[HSE06+BSE] cubic CaH2 (space group Fm-3m): median energy of optical transitions = 4.405 eV